B5N3PAs (space group Imm2), +4.5% biaxial strain parallel to (100) by r²SCAN → ΔE vs. the undeformed cell 59.37 meV atom⁻¹, average in-plane normal stress (+ tensile, − compressive) 23.60 GPa
trigonal Se (space group P3121), uniaxially strained by +3% along [0001] by LDA (remark: doubtful: it relaxed to a cell whose proportions differ from the given one's by over 8%) → ΔE vs. the undeformed cell 5.092 meV atom⁻¹, uniaxial tensile stress (negative in compression) 2.436 GPa
2H-WTe2 (space group P63/mmc), +2% uniaxial strain along [0001] by r2SCAN+rVV10 → ΔE vs. the undeformed cell 1.104 meV atom⁻¹, uniaxial tensile stress (negative in compression) 0.704 GPa
Na2MgHgF6 (space group R3), +1% uniaxial strain along [1-100], other dimensions held by GGA-PBEsol → ΔE vs. the undeformed cell 0.396 meV atom⁻¹, uniaxial tensile stress (negative in compression) 0.941 GPa
BaSrMgB2S6 (space group Cm), -2% biaxial strain in the (100) plane by GGA-PBEsol → ΔE vs. the undeformed cell 6.287 meV atom⁻¹, average in-plane normal stress (+ tensile, − compressive) -2.458 GPa
KAgSe (space group P4/nmm), +3.6% shear deformation between [001] and [110] by PET-OMAD-S (machine-learned potential) → ΔE vs. the undeformed cell 1.320 meV atom⁻¹, shear component of the stress tensor 0.463 GPa
zircon (ZrSiO4), +3% biaxial strain parallel to (110) by GGA-PBEsol → ΔE vs. the undeformed cell 18.61 meV atom⁻¹, average in-plane normal stress (+ tensile, − compressive) 8.932 GPa
L10 MnAl, under biaxial strain of -2.4% in the (110) plane, other dimensions fixed by HSE06 (remark: doubtful) → ΔE vs. the undeformed cell 13.18 meV atom⁻¹, average in-plane normal stress (+ tensile, − compressive) -5.902 GPa